We ran HSE06 on Mg on Si's site next to interstitial Li in alpha-quartz SiO2 (P3221) (charge 0, spin 1/2, about C1 symmetry, nucleus: Li with 4 O at 1.87 to 2.07 Å and 1 Mg at 2.60 Å, part of the defect, 4.0 Å from the atom with the most spin) and found that its smallest-magnitude principal value of the ⁷Li hyperfine tensor is -0.50 MHz, its ⁷Li A-tensor eigenvalue with the second-largest absolute value is 0.63 MHz and its A(⁷Li) principal value (largest in magnitude) is -0.67 MHz. We ran HSE06 on Li on Ga's site next to interstitial H in β-Ga2O3 (C2/m) (charge +1, spin 1, on the Ga site with 4 O at a mean 1.84 Å, about Cs symmetry, nucleus: Li with 4 O at 1.84 to 1.96 Å and 1 H at 2.11 Å, part of the defect, 1.88 Å from the atom with the most spin) and found that its smallest-magnitude principal value of the ⁷Li hyperfine tensor is -0.50 MHz, its ⁷Li A-tensor eigenvalue with the second-largest absolute value is -4.11 MHz and its A(⁷Li) principal value (largest in magnitude) is -6.11 MHz.